DFT results

Within r²SCAN, WTc2Ru5 (Amm2) is found to have a density of 13.18 g/cm³, an energy above competing phases of 13 meV/atom, a cohesive energy of 6.55 eV/atom and a states at Fermi level of 0.91 per eV per atom. IrLiO6Sm2 (P21/c) was studied in r²SCAN, where its density equals 8.43 g/cm³ and its energy above competing phases equals -19 meV/atom. Within r²SCAN, Co3Ge4Zr2 (Cmce) (spin polarisation off) is found to have a density of 8.32 g/cm³, a cohesive energy of 5.04 eV/atom and a states at Fermi level of 0.547 per eV per atom. Ag2GePbS4 (Ama2) was studied in r²SCAN, where its density equals 5.68 g/cm³, its energy above competing phases equals -1 meV/atom and its cohesive energy equals 3.44 eV/atom. Within PBEsol, GaHf3N (Cmcm) is found to have a density of 12.82 g/cm³, an energy above competing phases of -48 meV/atom and a states at Fermi level of 0.48 per eV per atom. BaO6W2 (Pnnm) was studied in HSE06, where its density equals 8.11 g/cm³ and its energy above competing phases equals 71 meV/atom. BaPd3Zn2 (P6/mmm) was studied in r²SCAN, where its density equals 8.58 g/cm³, its energy above competing phases equals -57 meV/atom, its cohesive energy equals 3.54 eV/atom and its states at Fermi level equals 0.28 per eV per atom. AlBi3S6 (P21/m) was studied in r²SCAN+rVV10, where its density equals 5.74 g/cm³, its energy above competing phases equals 86 meV/atom and its cohesive energy equals 3.55 eV/atom.